DFT results

reconstructed amorphous HfO2 with F, recoil ejection of HfF from the surface, outward-normal kick to the whole HfF group incl. shared ligands, 4 Hf-O, 2 Hf-F and 1 F-Hf bonds to the surface, Hf 3.49 Å below the highest atom, 1.19 nm² cell, 0 K, one trajectory, 26.12 eV recoil by r²SCAN molecular dynamics (remark: a learned potential made the glass) => HfF3O desorption angle, measured from the normal as it comes clear 17 degrees, lateral kinetic energy of HfF3O as it clears the surface 0.31 eV, internal kinetic energy E_kin,int of HfF3O on clearing the surface 1.76 eV, slab kinetic energy at the moment of HfF3O escape 4.72 eV, max. displacement in the slab as the HfF3O group gets clear 2.49 angstrom